Computed values

With optB88-vdW//rev-vdW-DF2, we obtain for SiF4(ads) → SiF3(ads) + F(ads) over Cl-precovered (3.1 per nm²) Ru/Si-terminated RuSi(110) of the CsCl type (surface cell area 0.97 nm²) (remark: not checked against measurements) an energy of reaction with all species adsorbed separately of -0.46 eV.
Calculations on ZrO2 in the antipolar Pbca structure with a cation-site Ce doping level of 12.5% (-2% biaxial strain relative to the polar phase's (111) plane, lowest-energy orientation for this phase, one Zr28Ce4O64 SQS cell) with HSE06 on r²SCAN+rVV10 geometries (remark: not checked against measurements) yield a HOMO offset relative to the polar Pca2_1 film, with levels aligned at the anions of -0.12 eV and a CBM relative to the polar Pca21 film's CBM, anion-aligned of -0.02 eV.
With r²SCAN+rVV10, we obtain for a slab model of the orthorhombic Pca21 ZrO2 (010) surface (free-standing, 6 cation layers) (c as the polar axis, uptake of 2 HF per surface in a 27 Å² cell) (remark: not checked against measurements) a mean Bader charge of the cations in cation layer 1, counted inward from the surface and averaged over the two faces of 2.72 e, a mean Bader charge of the cations in cation layer 2, counted inward from the surface and averaged over the two faces of 2.68 e and a mean Bader charge of the cations in cation layer 3, counted inward from the surface and averaged over the two faces of 2.68 e.
Calculations on the band of the symmetric Hf-O stretch of O bonded to C and Hf (mixed with the O-C stretch of CH3 bonded to O; one mode per cell) at the reacting site before the step O-Hf(OMe)3* + H2O → O-Hf(OH)(OMe)2* + MeOH (earlier: Hf(OMe)4 monomer binds at O-H and loses OMe as MeOH) on (101)-oriented alpha-cristobalite SiO2 with 4.9 Q3 Si-OH surface sites per nm² (cell area 1.6 nm²) with r²SCAN+rVV10 yield an average bond length for the stretching mode of 1.926 Å and a bond-projected interatomic force constant in Cartesian coordinates of 23.1 eV/Å².